Simulation summary

Within DFT (r2SCAN), Cl substituting for C paired with an interstitial O atom in 4H-SiC (4H polytype, charge +1, on the C site with 4 Si at 1.89 Å, atom: O with 2 Si at 1.64 Å, part of the defect) is found to have a Bader charge of O (ground state) of -1.64 e.

Within hybrid DFT (HSE06), W on Ga's site in wurtzite GaN in P63mc (net spin 0 μB at charge +3 and 1 μB at charge +2) (remark: such barriers missed their lab check, and real ones can be far lower) is found to have a Marcus capture barrier (electron capture at charge +3) of 0.47 eV, a classical capture barrier from the configuration-coordinate curves (hole capture at charge +2) of 0.26 eV and a Marcus capture barrier (hole capture at charge +2) of 0.26 eV.

Within PBE0-D3(BJ)//ωB97X-D3(BJ), the gas-phase dissociative ionization e⁻ + SnMe3(OH) → SnMe2(OH) + CH3⁺ + 2 e⁻ (remark: not checked against measurements) is found to have a thermochemical threshold energy at 0 K of 12.82 eV.

Within transition-state theory on RPBE//r2SCAN+rVV10, the etch step *AlF + *N + HF(g) + H2O(g) → *AlF-F + *N-H + H2O(g) (HF splitting its H-F bond over AlF and N, with H2O as the proton's relay) on (10-10) face of AlN with one F adsorbed on each topmost Al site and one H on each topmost N site (cell area 0.93 nm²) (remark: not checked against measurements; the products lie above the transition state) is found to have a log10 of the rate constant of crossing the barrier in s⁻¹ (from the adsorbed state, 25 °C) of -38.7, a log10 of the rate constant of crossing the barrier in s⁻¹ (from the adsorbed state, 250 °C) of -17.6 and a log10 of the rate constant of crossing the barrier in s⁻¹ (from the adsorbed state, 600 °C) of -6.4.

gaseous AlMe2(StBu) (name: (tert-butanethiolato)dimethylaluminium) was studied in ωB97M-V//ωB97X-D3(BJ) (remark: not checked against measurements), where its vertical ionization energy equals 8.79 eV, its adiabatic ionization energy equals 8.24 eV, its adiabatic electron affinity equals 0.05 eV and its anion vertical detachment energy equals 1.02 eV.

Within r2SCAN+rVV10, VCl4 adsorbed on hydroxylated α-Al2O3(0001), with 15.3 bridging OH per nm² (coverage 0.73 per nm², intact) (remark: a bond of the surface opens) is found to have a deformation energy of the surface of 4.59 eV, a deformation energy of the adsorbate of 2.62 eV, an interaction energy of the deformed adsorbate and surface of -8.99 eV, a nonlocal dispersion term of the adsorption energy of -0.49 eV, a zero-point energy change on adsorption of 0.04 eV and a highest harmonic wavenumber of the adsorbate of 876 cm-1.

Within r2SCAN + SOC + Boltzmann transport with a constant mean free path, C14 Laves phase BaMg<sub>2</sub> (r²SCAN geometry) (remark: the same calculation in r2SCAN missed its lab check; so anisotropic that a polycrystal's value can lie far from the mean) is found to have an apparent carrier density from the size of the mean Hall coefficient at 295 K of 0.930 ×10²² cm⁻³ and a Hall mobility at 295 K per nm of mean free path of 2.85 cm²/(V s).

Pd(OAc)⁺ → Pd⁺ + OAc (gas phase) was studied in ωB97M-V//ωB97X-D3(BJ) (remark: not checked against measurements), where its dissociation energy at 0 K equals 2.47 eV.

Within ωB97M-V//PBE0-D3(BJ), gaseous Fe(thd)3 (thd: 2,2,6,6-tetramethyl-3,5-heptanedionato) (remark: a ground state's spin is unsure) is found to have an energy of the doublet relative to the sextet of 32.6 kJ/mol and an energy of the quartet relative to the sextet of 65.2 kJ/mol.

Within r2SCAN-D4//ωB97X-D3(BJ), the gas-phase dissociative ionization e⁻ + IrCp(C2Me2) → IrCp + MeC≡CMe⁺ + 2 e⁻ (C2Me2: 2-butyne) (remark: not checked against measurements) is found to have a thermochemical threshold energy at 0 K of 13.45 eV.

Within DFT (r2SCAN), a Ga atom (bonded to 5 O; 2.14 Å from the defect) at an O vacancy holding one H (charge +1; as H on metal; the missing O was bonded to 3 Ga; nearest metals Ga at 1.6 Å, Ga at 2.1 Å, Ga at 2.7 Å, Ga at 2.8 Å and In at 3.3 Å) in amorphous InGaZnO4 (cooled at 3 K/ps) (remark: such values missed their lab check; a learned potential made the glass; includes a lasting rearrangement of the glass) is found to have a quadrupole coupling C_Q of ⁷¹Ga of -23.9 MHz and a field-gradient asymmetry η of 0.66.

Within DFT (r2SCAN), a nitrogen–silicon divacancy in beta-Si<sub>3</sub>N<sub>4</sub> (net charge -1, on 3-fold N (N–Si distance 1.73 Å) and 3-fold N (N–Si distances 1.73 to 1.74 Å) sites) (remark: such values missed their lab check) is found to have an initial-state N 1s binding-energy shift from the perfect crystal (one atom 4.0 Å from the defect's centre, the higher in value of 2 sorts there) of -0.48 eV, an initial-state N 1s binding-energy shift from the perfect crystal (one atom 4.3 Å from the defect's centre) of -0.73 eV, an initial-state N 1s binding-energy shift from the perfect crystal (one atom 5.0 Å from the defect's centre) of -0.78 eV and an initial-state N 1s binding-energy shift from the perfect crystal (one atom 5.2 Å from the defect's centre) of -0.72 eV.

Within DFT (r2SCAN), Cl trapped at a vacancy of Ru in Ru2Al3 in I4/mmm (remark: not checked against measurements) is found to have a log10 of the vacancies per host atom needed to trap half of the Cl (100 °C) of -41.5, a log10 of the vacancies per host atom needed to trap half of the Cl (400 °C) of -23.3 and a log10 of the vacancies per host atom needed to trap half of the Cl (800 °C) of -14.8.

Within DFT (r2SCAN), an O atom (bonded to 1 In, 1 Ga and 2 Zn; 2.93 Å from the defect) at an O vacancy holding one H (charge +1; as H on metal; the missing O was bonded to 1 In, 1 Ga and 1 Zn; nearest metals Zn at 1.7 Å, Ga at 2.0 Å, In at 2.6 Å, Ga at 3.1 Å and Ga at 3.2 Å) in a-InGaZnO (In:Ga:Zn = 1:3:2) (remark: not checked against measurements; a learned potential made the glass; without the cell's charged background, about 0.2 eV higher per unit of positive charge; with the core hole its sign may differ) is found to have an initial-state O 1s binding-energy shift (relative to its element's mean in the defect-free film) of 0.45 eV and an initial-state O 1s binding-energy shift (relative to the same atom without the defect) of -0.01 eV.

A Si atom (in H4NSi3; bonded to 2 H and N, and to Ru of the surface) of reacted trisilylamine (split into H4NSi3 (on Al and Ru) and 5 × H (on Ru)) on bare RuAl(110) (coverage 1.00 per nm²) was studied in r2SCAN+rVV10 (remark: other products may be lower), where its bond length Si-H equals 1.49 Å, its bond length Si-N equals 1.77 Å, its bond length Si-Ru (to the surface) equals 2.42 Å and its height above the adsorbate-free surface's top heavy atom equals 2.3 Å.

an isolated pair of neutral Cl and La atoms (lowest electronic state found, positive if the La end is positive) was studied in scalar-relativistic r2SCAN, where its dipole moment (0.25 Å apart) equals -0.33 D, its dipole moment (0.3 Å apart) equals -4.91 D, its dipole moment (0.35 Å apart) equals -0.93 D, its dipole moment (0.4 Å apart) equals -3.58 D, its dipole moment (0.45 Å apart) equals -4.47 D and its dipole moment (0.5 Å apart) equals -4.72 D.